Calculated properties

* LaPd [Cmcm, orthorhombic]: r2SCAN+SOC volume per atom 25.6 Å³/atom
* TaNi5 [P-62m, hexagonal], -1.5% uniaxial deformation along [0001]: HSE06 N(E) within ~0.2 eV of EF 0.490 states/eV per atom, total energy per atom referenced to zero strain 2.273 meV atom⁻¹, tension-positive uniaxial stress -4.446 GPa
* W2ZnO4 [Fd-3m], -2.25% biaxial strain in the (111) plane, other dimensions held: HSE06 calculated band gap Eg 0.00 eV
* Ti6Al2As [P-62m], on the lattice of Ti6Ga2As: OFR2 N(E) within ~0.2 eV of EF 0.830 states/eV per atom
* MnTlAl2 [I4/mmm, tetragonal]: HISS (remark: not the ground state) volume per atom 19.4 Å³/atom
* cubic caesium potassium antimonide, ε_biax = -3% in the (001) plane: DD-RSH-CAM calculated Eg (direct) 1.724 eV [lab value: CsK2Sb (cubic, Fm-3m): band gap = 1.0 eV (p-type photocathode)]
* KCsLi2S2 [P4mm]: HSE06 calculated Eg (direct) 3.575 eV
* CdHg2BeTe4 [I-4, tetragonal]: PBEsol volume per atom 30.7 Å³/atom
* ScCa2BiO6 [R3, rhombohedral], +1.12% shear deformation between [0001] and [11-20]: r2SCAN (remark: without LO-TO splitting) highest phonon wavenumber at q = 0 (without LO–TO splitting) 675 cm⁻¹
* Sr2MgSb2 [Cmc21]: PET-OMat-S (machine-learned potential) E_f -0.92 eV/atom
* SnSi11 [P3m1, trigonal]: r2SCAN calculated band gap Eg 0.00 eV
* InGa3AsSb3 [R3m, rhombohedral]: PET-OMAD-S (machine-learned potential) (remark: without LO-TO splitting) highest phonon wavenumber at q = 0 (without LO–TO splitting) 240 cm⁻¹
* Cu2Sn [Fm-3m, cubic]: WC N(E) within ~0.2 eV of EF 0.386 states/eV per atom, mean magnitude of the group velocity on the Fermi surface 10.99 10⁵ m/s
* Au2AgGa [P4/mmm]: HSE06 N(E) within ~0.2 eV of EF 0.282 states/eV per atom, mean magnitude of the group velocity on the Fermi surface 12.14 10⁵ m/s
* La2MnO2 [I4/mmm, tetragonal]: PBEsol (remark: not the ground state) bulk modulus K 51 GPa
* Sr2ScSbO6 [C2/m]: r2SCAN E_f -2.97 eV/atom
* Cd3Se2Te [C222, orthorhombic]: PBEsol softest optical mode frequency at q = 0 (negative if unstable) 36.16 cm⁻¹, directionally averaged lattice thermal conductivity κL at room temperature 4.211 W/m·K, direction-averaged lattice contribution to the thermal conductivity at room temperature with every element isotopically pure 4.254 W/m·K
* PbBi2ZrO6 [R3, rhombohedral]: HSE06 volume per atom 16.3 Å³/atom
* NSe2O [P-1, triclinic], under an applied pressure of 2 GPa: PET-OMat-S+D3(BJ) (machine-learned potential) volume per atom 16.4 Å³/atom
* magnesium silicon arsenide [Pna21, orthorhombic]: PBEsol bulk modulus K 62 GPa
* ScAsSe [I4/mmm, tetragonal]: HSE06 single-crystal elastic constant C44 39.67 GPa, Voigt-Reuss-Hill Poisson ratio ν_VRH 0.261, aggregate compressional wave velocity VP 5.330 km s⁻¹, polycrystalline transverse sound velocity 3.030 km s⁻¹, ΘD (elastic) 372.7 K
* Li2TlAsI6 [R-3], +2% uniaxial strain along [0001]: r2SCAN average transverse strain -0.321 %
* Sr2HfAlO6 [Fm-3m, cubic]: PBEsol N(E) within ~0.2 eV of EF 0.491 states/eV per atom, polycrystalline shear modulus in the Voigt-Reuss-Hill approximation 90.58 GPa, Hill-averaged Young's modulus 229.6 GPa, single-crystal elastic constant C11 303.2 GPa, single-crystal elastic constant C12 95.24 GPa, single-crystal elastic constant C44 82.61 GPa
* Se [P42/mnm]: HSE06+D3(BJ) calculated band gap Eg 0.00 eV [lab value: Se (hexagonal (grey, metallic), P3121): band gap = 1.79 eV (300 K)]